Computed values

Task: estimate the hybrid DFT (HSE06) result for TlNaF<sub>4</sub> (#123).
Answer: calculated band gap 4.0 eV

Task: estimate the r2SCAN+rVV10 shifted to the HSE06 gap result for C<sub>14</sub>H<sub>22</sub>N<sub>2</sub>NiO<sub>4</sub>S<sub>4</sub> (#2).
Answer: calculated onset above band gap 0.12 eV, onset of direct absorption at 10 per μm 2.87 eV, direct absorption at 589 nm 0.00 per μm and efficiency of an ideal solar cell 0.5 μm thick by direct absorption 6.5 %

Task: estimate the r2SCAN+rVV10 result for Ca<sub>8</sub>As<sub>5</sub>I (#82).
Answer: bulk over shear modulus 1.55, longitudinal sound speed 4.76 km/s, transverse sound speed 2.80 km/s, mean sound speed 3.10 km/s, Debye temperature 312 K and minimum lattice thermal conductivity 0.66 W/(m K)

Task: estimate the r2SCAN+rVV10 result for Rb5AgBi2 (R-3m).
Answer: electrons per atom (filled shells, Rb 4p) 6.0, band centre from the valence band top (filled shells, Rb 4p) -12.36 eV, electrons per atom (filled shells, Ag 4d) 9.9, band centre from the valence band top (filled shells, Ag 4d) -4.02 eV, electrons per atom (filled shells, Bi 6s) 1.8 and band centre from the valence band top (filled shells, Bi 6s) -9.43 eV

Task: estimate the r2SCAN+rVV10 result for CdSrRbBr<sub>5</sub> (#15).
Answer: nearest neighbours (Cd–Br) 2.60 Å, nearest neighbours (Sr–Br) 2.92 Å and nearest neighbours (Rb–Br) 3.32 Å

Q: What does r2SCAN+rVV10 give for SbOBr (#12)?
A: The mean Bader charge (Sb) is 1.83 e, the mean Bader charge (O) is -1.28 e and the mean Bader charge (Br) is -0.55 e.

Task: estimate the r2SCAN + spin-orbit coupling result for MnK<sub>3</sub>O<sub>4</sub> (#121).
Answer: orbital moments (spins along c, Mn) -0.022 μB and orbital moments (spins along a, Mn) -0.022 μB

Task: estimate the DFT (r2SCAN) result for the 193Ir Mössbauer spectrum of Ir<sub>3</sub>Fe (#139).
Answer: mean isomer shift against Ir metal 0.32 mm/s